We ran r2SCAN on a Zn atom (with a share of the trapped electrons; neighbours O at 2.13, 2.15, 2.17 and 2.18 Å; nearest metal In at 2.64 Å; 2.59 Å from the defect) at interstitial H (charge -1; as a hydroxyl; nearest metals Ga at 2.5 Å, Ga at 2.6 Å, Zn at 2.6 Å, Ga at 2.8 Å and Zn at 2.9 Å) in amorphous InGaZnO4 (cooled at 270 K/ps) (remark: such values missed their lab check; a learned potential made the glass; it may ionize in a larger cell; metals trap two of the electrons, and in HSE06 such forms are almost never as stable as charge +1) and found that its ⁶⁷Zn quadrupolar coupling constant C_Q is 16.2 MHz and its ηQ is 0.55.